r2SCAN predicts that substitutional N at the O site with added H near the interface between amorphous Al2O3 and bixbyite In2O3(001) (site in bixbyite In2O3, depth 2.5 Å, origin at interface 1) (remark: one site in one model; the passivant doesn't stay bonded at the defect; its depth differs with its charge; the same calculation in HSE06 missed its lab check) has a +4/+1 transition level above the VBM of bixbyite In2O3 of 0.32 eV and a +1/0 transition level above the VBM of bixbyite In2O3 of 0.54 eV.